Simulation summary

We ran DFT (PBE) on RuRhGa$_{2}$ (110) [Fm$\bar{3}$m] (film 8.5 angstroms in thickness) and found that its average DOS within approximately ±0.2 eV of the Fermi level is 0.577 states/eV per atom.